abstraction reaction IrH(PF3)4 + CH3 → Ir(PF3)4 + CH4 in the gas phase / ωB97X-D3(BJ) / Hirshfeld charge on the Ir in the first product: -0.24 e / C-H distance (new bond in the second product): 1.10 Å / C-H Mayer bond order (new bond in the second product): 1.00 / Hirshfeld charge on the C in the second product: -0.17 e